DFT results

We ran r2SCAN on a (11-20)-oriented WC-type MoP surface (11.2 Å thick film) and found that its DOS near E_F (about ±0.2 eV) is 0.641 states/eV per atom.

When CsCl-type RuSi in Pm-3m is calculated with WC (remark: doubtful), the DOS near E_F (about ±0.2 eV) is 0.116 states/eV per atom.

We ran rVV10 on a (0001)-oriented C40 TaGe2 surface (6.7 Å thick film) and found that its DOS near E_F (about ±0.2 eV) is 0.678 states/eV per atom.

We ran PBE+D3(BJ) on TiSSe in P3m1 and found that its DOS near E_F (about ±0.2 eV) is 0.262 states/eV per atom.

When the (100) surface of Al-Cd compound Al2Cd in I4/mmm (10.6 Å thick film) is calculated with PBEsol, the DOS near E_F (about ±0.2 eV) is 0.387 states/eV per atom.

We ran PBEsol on a (111)-oriented L12 VPt3 surface (6.7 Å thick film) and found that its DOS near E_F (about ±0.2 eV) is 1.218 states/eV per atom, its spin polarization near the Fermi level is 47.44 % and its highest spin moment of any atom is 1.192 μ_B.

We ran PBEsol on a (101) film of CaCo2As2 (about 11 Å thick (on the ordered crystal's own axes), with P for the outermost As) and found that its DOS near E_F (about ±0.2 eV) is 0.676 states/eV per atom, its spin polarization near the Fermi level is 5.34 % and its highest spin moment of any atom is 0.221 μ_B.

When a (110)-oriented cubic TaC surface (11.0 Å thick film) is calculated with r2SCAN, the DOS near E_F (about ±0.2 eV) is 0.342 states/eV per atom.

When the Cu-Al compound Cu2Al3 in R-3m is calculated with PBEsol, the DOS near E_F (about ±0.2 eV) is 0.328 states/eV per atom.

When a (11-20)-oriented NbWCN surface in P3m1 (8.7 Å thick film) is calculated with r2SCAN, the DOS near E_F (about ±0.2 eV) is 0.488 states/eV per atom.

When the (100) surface of SrSnP in P4/nmm (6.5 Å film) is calculated with r2SCAN, the DOS near E_F (about ±0.2 eV) is 0.240 states/eV per atom.

We ran r2SCAN on TaSe2 in P63/mmc and found that its DOS near E_F (about ±0.2 eV) is 0.771 states/eV per atom.

We ran LDA on γ-TiCu in P4/nmm and found that its DOS near E_F (about ±0.2 eV) is 0.626 states/eV per atom and its mean magnitude of the group velocity on the Fermi surface is 3.861 10⁵ m/s.

We ran PBE+D3(BJ) on ordered Sn0.5Ge0.5Se2 in P2/m (remark: doubtful) and found that its DOS near E_F (about ±0.2 eV) is 0.136 states/eV per atom.

When the (001) surface of C54 TiSi2 in Fddd (6.4 Å film) is calculated with PBEsol, the DOS near E_F (about ±0.2 eV) is 0.878 states/eV per atom.

When the (010) surface of Ti-Mo compound TiMo in Cmmm (11.6 Å thick film) is calculated with PBEsol, the DOS near E_F (about ±0.2 eV) is 1.161 states/eV per atom.

When the (10-10) surface of HfCoGa in P-62m (6.0 Å film) is calculated with PBEsol, the DOS near E_F (about ±0.2 eV) is 1.058 states/eV per atom.

When the (110) surface of TaTiC2 (tantalum titanium carbide) in P4/mmm (8.8 Å thick film) is calculated with PBEsol, the DOS near E_F (about ±0.2 eV) is 0.242 states/eV per atom.

We ran PBE on ordered In0.2Al0.8 in I4/mmm and found that its DOS near E_F (about ±0.2 eV) is 0.436 states/eV per atom.

When a sheet of FeSe in P4/nmm (2 layers) is calculated with revPBE (remark: doubtful), the DOS near E_F (about ±0.2 eV) is 0.744 states/eV per atom.

We ran vdW-DF on the (11-20) surface of AuAg in R-3m (8.6 Å film) and found that its DOS near E_F (about ±0.2 eV) is 0.284 states/eV per atom.

We ran PBEsol on ordered Mo0.5W0.5Si2 in Cmmm (remark: doubtful) and found that its DOS near E_F (about ±0.2 eV) is 0.086 states/eV per atom.

We ran rSCAN on a (001)-oriented Au surface in Fm-3m (10.2 Å thick film) and found that its DOS near E_F (about ±0.2 eV) is 0.247 states/eV per atom.

We ran PBE on a (11-20)-oriented ordered Ge0.5Sn0.5C surface in R3m (3.4 Å thick film) and found that its DOS near E_F (about ±0.2 eV) is 0.402 states/eV per atom.

We ran PBEsol on a (110)-oriented D03 Fe3Si surface (5.9 Å thick film) and found that its DOS near E_F (about ±0.2 eV) is 0.922 states/eV per atom, its spin polarization near the Fermi level is -35.06 % and its highest spin moment of any atom is 2.544 μ_B.

We ran LDA on a (001)-oriented CrB-type NiB surface (5.9 Å thick film) and found that its DOS near E_F (about ±0.2 eV) is 0.312 states/eV per atom.

We ran LDA on TiPtSe2Te2 in Pm and found that its DOS near E_F (about ±0.2 eV) is 0.253 states/eV per atom.

We ran LDA on the (100) surface of NbO2 (niobium oxide) in C2/m (6.2 Å thick film) and found that its DOS near E_F (about ±0.2 eV) is 0.508 states/eV per atom.

We ran rSCAN on a (11-20)-oriented hcp Al surface in P63/mmc (21.5 Å thick film) and found that its DOS near E_F (about ±0.2 eV) is 0.423 states/eV per atom.

When a (010)-oriented Ti2CSi surface in Pmc21 (9.4 Å thick film) is calculated with RPBE, the DOS near E_F (about ±0.2 eV) is 0.623 states/eV per atom.

We ran PBE on a (110)-oriented NaCl-type SnAs surface (12.1 Å thick film) (remark: doubtful) and found that its DOS near E_F (about ±0.2 eV) is 0.422 states/eV per atom.

We ran r2SCAN+rVV10 on the (001) surface of Co-Cu compound Co2Cu in P2/m (6.1 Å thick film) and found that its DOS near E_F (about ±0.2 eV) is 0.696 states/eV per atom, its spin polarization near the Fermi level is -59.27 % and its highest spin moment of any atom is 1.963 μ_B.